formula, space group, theory, result
MgAg5Zn4, P4/mmm, r2SCAN, occupation n_4d per Ag atom 9.9; centroid of the occupied Ag 4d PDOS (E_F = 0) -5.40 eV; occupation n_3d per Zn atom 10; centroid of the occupied Zn 3d PDOS (E_F = 0) -7.83 eV
Cs4HoY3Se8, R-3m, r2SCAN+rVV10, mean atomic volume 31.8 Å³/atom
LaCu2Al3, Cmcm, r2SCAN, ⟨q_Bader⟩(La) 1.22 e; ⟨q_Bader⟩(Cu) -1.56 e; ⟨q_Bader⟩(Al) 0.63 e
AgSe2, Pnnm, r2SCAN, 4d-projected local density of states at the Fermi level per eV per silver atom 0.22; 4p-projected local density of states at the Fermi level per eV per selenium atom 0.53